formula, symmetry, system, theory, remark, isotropic HFCC of titanium-47 [MHz], ⁴⁷Ti anisotropic hyperfine coupling b (A∥ = a + 2b) [MHz]
rutile TiO2, "P42/mnm, #136", "palladium at the titanium position, charge +1, spin 1/2, about C1 symmetry, nucleus: Ti with 6 O at 1.89 to 2.04 Å, 4.57 Å from the atom with the most spin", HSE06 hybrid DFT, "hardly checked against measurements for such a metal; a lower, rearranged state exists", -0.37, -0.14